First-principles data

| crystal | system | functional | remark | result |
|---|---|---|---|---|
| O vacancy near the interface of a-SiO2 on ML MoS2 | 3.5 Å deep in the a-SiO2 layer measured from interface 2, bonded to 2 Si | r²SCAN+rVV10 | one site in one model; includes a wider rearrangement of the stack; not converged with the cell's size; the same calculation in HSE06 missed its lab check | defect level (+2/0) above the valence band edge of monolayer MoS2 0.05 eV |
| interstitial H near the interface of amorphous Al2O3 on monolayer MoS2 | 0.1 Å into the monolayer MoS2 from interface 2, bonded to 1 O at charge +1, bonded to 1 Al at charge -1 | r²SCAN+rVV10 | one site in one model; one charge is only metastable; includes a wider rearrangement of the stack; its depth differs with its charge; the same calculation in HSE06 missed its lab check | defect level (+1/-1) above the valence band edge of monolayer MoS2 3.22 eV |
| an O vacancy near the interface of amorphous HfO2 on monolayer MoS2 | 5.0 Å into the amorphous HfO2 from interface 2, at a site bonded to 3 Hf | TASK | one site in one model; one charge is only metastable; the same calculation in HSE06 missed its lab check | defect level (+1/0) above the valence band edge of monolayer MoS2 2.73 eV |